{"compound": "cubic Ba2HfNbO6", "space_group": "Fm-3m", "system": "+3% biaxial strain in the (111) plane", "method": "r2SCAN", "near-Fermi-level density of states (DOS, window half-width ≈ 0.2 eV) [states/eV per atom]": 0.259, "average in-plane stress (tensile positive) [GPa]": 8.952}